Computed values

BaPd4P2 in P42/mnm / r²SCAN / ε_2^inter(3 eV): 11 / ε_2^inter(5 eV): 6.3
BiSn3Pt4La2 in P-4m2 / r²SCAN / ε_2^inter(3 eV): 9.8 / ε_2^inter(5 eV): 8.4
Ni5CeB2 in Immm / r²SCAN / ε_2^inter(3 eV): 14 / ε_2^inter(5 eV): 5.9
GaAgMgCa in F-43m / r²SCAN / ε_2^inter(0.5 eV): 8.1 / ε_2^inter(0.75 eV): 52 / ε_2^inter(1 eV): 51 / ε_2^inter(1.25 eV): 37 / ε_2^inter(1.5 eV): 27 / ε_2^inter(2 eV): 14
AuSi in Cmcm / r²SCAN / ε_2^inter(3 eV): 18 / ε_2^inter(5 eV): 7.4
BiIn3Pd4Sr2 in P-4m2 / r²SCAN / ε_2^inter(0.5 eV): 89 / ε_2^inter(0.75 eV): 53 / ε_2^inter(1 eV): 47 / ε_2^inter(1.25 eV): 34 / ε_2^inter(1.5 eV): 20 / ε_2^inter(2 eV): 8.0
CuIr2Sc3 in P4/mmm / r²SCAN / ε_2^inter(3 eV): 7.9 / ε_2^inter(5 eV): 16
SrRhAl4 in Pmma / r²SCAN / ε_2^inter(3 eV): 16 / ε_2^inter(5 eV): 7.3